We ran HISS on the (001) surface plane of MgAu$_{6}$Zn$_{5}$ (#71) (6.6 Å thick film) and found that its electronic density of states near the Fermi level (within about 0.2 eV) is 0.331 states/eV per atom. We ran r2SCAN+D3(BJ)+SOC on the (11-20) surface of LaYPS (R3m) (10.1 Å film) and found that its electronic density of states near the Fermi level (within about 0.2 eV) is 0.383 states/eV per atom. When Mg$_{6}$Ga$_{2}$N (#225) is calculated with r2SCAN+D3(BJ)+SOC, the electronic density of states near the Fermi level (within about 0.2 eV) is 0.411 states/eV per atom. When the (001) surface of ScPd4Au5 (P-1) (12.1 Å film) is calculated with r2SCAN+SOC, the electronic density of states near the Fermi level (within about 0.2 eV) is 0.337 states/eV per atom. We ran DFT-r2SCAN on the (001) surface plane of Ta$_{3}$WMo (#12) (11.1 Å thick film) and found that its electronic density of states near the Fermi level (within about 0.2 eV) is 0.842 states/eV per atom. We ran optB88-vdW on the (10$\bar{1}$0) surface plane of Mg$_{4}$IrRh$_{3}$ (#166) (5.0 Å thick film) and found that its electronic density of states near the Fermi level (within about 0.2 eV) is 1.003 states/eV per atom. When the (110) surface plane of Nb$_{4}$VRu (#123) (11.2 Å thick film) is calculated with DFT-PBEsol (remark: doubtful), the electronic density of states near the Fermi level (within about 0.2 eV) is 1.031 states/eV per atom. We ran DFT-PBEsol on chromium monosilicide (#129) and found that its electronic density of states near the Fermi level (within about 0.2 eV) is 0.418 states/eV per atom and its average electron speed at the Fermi level is 3.126 10⁵ m/s. When Fe$_{2}$CoNi$_{4}$ (#160) is calculated with DFT-r2SCAN, the electronic density of states near the Fermi level (within about 0.2 eV) is 0.934 states/eV per atom, the near-E$_{F}$ spin polarization is -70.54 % and the highest spin magnetic moment among all atomic sites is 2.887 Bohr magnetons. When a (001) film of NbGe (about 10 Å thick) is calculated with DFT-r2SCAN, the electronic density of states near the Fermi level (within about 0.2 eV) is 0.432 states/eV per atom. When the (110) surface plane of AuCu (#221) (6.5 Å thick film) is calculated with WC (remark: doubtful), the electronic density of states near the Fermi level (within about 0.2 eV) is 0.312 states/eV per atom. We ran DFT-r2SCAN on a film with its surfaces parallel to the (100) planes of MgRh$_{2}$Zn$_{2}$ (thickness: approx. 14 Å, indexing: ordered cell, substitution: Cd for outermost Zn) and found that its electronic density of states near the Fermi level (within about 0.2 eV) is 0.419 states/eV per atom. We ran DFT (LDA) on the (0001) surface of MnFe2Ni2 (R-3m) (12.0 Å film) and found that its electronic density of states near the Fermi level (within about 0.2 eV) is 1.335 states/eV per atom, its near-E$_{F}$ spin polarization is -27.05 % and its highest spin magnetic moment among all atomic sites is 3.071 Bohr magnetons. When FeRhSe$_{2}$ (#115) is calculated with r2SCAN-L, the electronic density of states near the Fermi level (within about 0.2 eV) is 0.440 states/eV per atom and the average electron speed at the Fermi level is 3.949 10⁵ m/s. We ran rev-vdW-DF2 on the (11$\bar{2}$0) surface plane of Ti$_{4}$GaSn (#187) (9.2 Å thick film) and found that its electronic density of states near the Fermi level (within about 0.2 eV) is 1.202 states/eV per atom. When the (10$\bar{1}$0) surface plane of YbNiAl (#189) (11.4 Å thick film) is calculated with BEEF-vdW (remark: doubtful), the electronic density of states near the Fermi level (within about 0.2 eV) is 0.604 states/eV per atom. We ran HISS on the (101) surface plane of V$_{8}$Ru (#139) (8.4 Å thick film) and found that its electronic density of states near the Fermi level (within about 0.2 eV) is 0.827 states/eV per atom. When PtAu3 (R-3m) is calculated with DFT-HSE06, the electronic density of states near the Fermi level (within about 0.2 eV) is 0.293 states/eV per atom and the average electron speed at the Fermi level is 11.32 10⁵ m/s. We ran rVV10 on a sheet of PtSnNb2S8 (Pm) (2 layers) and found that its electronic density of states near the Fermi level (within about 0.2 eV) is 0.362 states/eV per atom. We ran DFT-HSE06 on the (100) surface plane of Zr$_{2}$Al$_{3}$ (#43) (4.8 Å thick film) and found that its electronic density of states near the Fermi level (within about 0.2 eV) is 0.656 states/eV per atom. When the (100) surface of MgPt5Pd2 (I4/mmm) (9.7 Å film) is calculated with r2SCAN+SOC, the electronic density of states near the Fermi level (within about 0.2 eV) is 1.071 states/eV per atom. We ran DFT-HSE06 on the (110) surface plane of Mg$_{4}$Sc$_{5}$Rh (#123) (9.2 Å thick film) and found that its electronic density of states near the Fermi level (within about 0.2 eV) is 0.731 states/eV per atom. We ran DFT-HSE06 on the (11$\bar{2}$0) surface plane of NiB$_{4}$ (#166) (8.7 Å thick film) and found that its electronic density of states near the Fermi level (within about 0.2 eV) is 0.138 states/eV per atom. When the (10$\bar{1}$0) surface plane of WRu$_{5}$ (#189) (12.2 Å thick film) is calculated with DFT-r2SCAN, the electronic density of states near the Fermi level (within about 0.2 eV) is 1.067 states/eV per atom. When a film with its surfaces parallel to the (001) planes of Au$_{5}$Cu$_{4}$ (roughly 7 angstroms thick) is calculated with DFT-PBEsol, the electronic density of states near the Fermi level (within about 0.2 eV) is 0.256 states/eV per atom. We ran DFT-r2SCAN on the (10-10) surface of TiNi3Zn2 (P-3m1) (7.1 Å film) and found that its electronic density of states near the Fermi level (within about 0.2 eV) is 0.675 states/eV per atom. When a (001) film of Hf2Ta3 (about 9 Å thick ({433} on the underlying cubic axes)) is calculated with DFT-r2SCAN, the electronic density of states near the Fermi level (within about 0.2 eV) is 1.076 states/eV per atom. When a film with its surfaces parallel to the (101) planes of Rh$_{5}$Zn (~10 Å slab cut parallel to {331} of the cubic parent structure, with Co occupying the outermost Rh sites) is calculated with DFT-HSE06, the electronic density of states near the Fermi level (within about 0.2 eV) is 0.555 states/eV per atom, the near-E$_{F}$ spin polarization is -1.28 % and the highest spin magnetic moment among all atomic sites is 2.416 Bohr magnetons. We ran DFT-r2SCAN on Ti$_{3}$Ta (#44) and found that its electronic density of states near the Fermi level (within about 0.2 eV) is 1.134 states/eV per atom and its average electron speed at the Fermi level is 2.941 10⁵ m/s. When the (010) surface plane of Au$_{2}$Sn$_{2}$Sb (#36) (6.3 Å thick film) is calculated with DFT-PBEsol (remark: doubtful), the electronic density of states near the Fermi level (within about 0.2 eV) is 0.511 states/eV per atom. We ran TASK on a film with its surfaces parallel to the (11$\bar{2}$0) planes of Mg$_{2}$YAs$_{2}$ (thickness: approx. 11 Å, indexing: ordered cell, substitution: Cd for outermost Mg) and found that its electronic density of states near the Fermi level (within about 0.2 eV) is 0.265 states/eV per atom. When the (100) surface of TaAuAl (P4/nmm) (8.5 Å film) is calculated with DFT-r2SCAN, the electronic density of states near the Fermi level (within about 0.2 eV) is 0.548 states/eV per atom.